DFT results

According to PBEsol+DMFT, monoclinic Co₄PtNi₃ in C2/m (-2.25% biaxial strain in the (100) plane) has a calculated bandgap of 0.0 eV.
According to CAM-B3LYP, tetragonal SnGeSi₆ in I4̄ (+1.2% biaxial strain in the (100) plane) has a calculated bandgap of 3.5 eV.
At the vdW-DF level, CuAs2O6 in P-1 shows a calculated bandgap of 0.7 eV.
At the GGA-PBEsol level, LuMn2Sn2 in I4/mmm (-3% biaxial strain in the (100) plane) (remark: not the ground state) shows a calculated bandgap of 0.0 eV.